1. CaSnVF6 [P-31c]: r²SCAN+U saturation magnetization 0.25 T
2. MnNiPd2 [P4/mmm]: DFT-r2SCAN saturation magnetization 1.14 T, P(EF) -58 %
3. LiPuCl5 [C2/c]: r²SCAN+rVV10 saturation magnetization 0.23 T
4. TaNb3Mn8 [P1]: DFT-r2SCAN saturation magnetization 0.033 T, P(EF) 24 %
5. Gd3AmS6 [P2_1/m]: DFT-r2SCAN saturation magnetization 0.29 T
6. CsTcP [P4/nmm]: r²SCAN+rVV10 saturation magnetization 0.029 T, P(EF) -23 %
7. Ca4Mn3RuSi4 [P-4m2]: DFT-r2SCAN saturation magnetization 0.13 T, P(EF) -3 %
8. YbMnIrGe2 [I-4m2]: DFT-r2SCAN saturation magnetization 0.020 T, P(EF) -39 %